First-principles data

Crystal & Symmetry & Case & Functional & Result \\
\hline
Ni4Co & Immm & - & DFT-r2SCAN & volume 11 Å^3/atom \\
GaAlIn2Se6 & P1 & P = 4 GPa & TM & computed direct gap Eg,dir 1.343 eV \\
GeAl2O4 & Ama2 & - & r2SCAN+rVV10 & orientationally averaged effective hole mass (harmonic average) 2.151 mₑ \\
RuIrW2 & I4/mmm & - & DFT-r2SCAN & density 18.54 g/cm^3; mean nearest-neighbour (NN) spacing 2.749 Å; unit-cell edge length a 3.919 Å; length of lattice vector c 7.712 Å; average distance from the Ru site to its 12 nearest neighbors 2.756 Å \\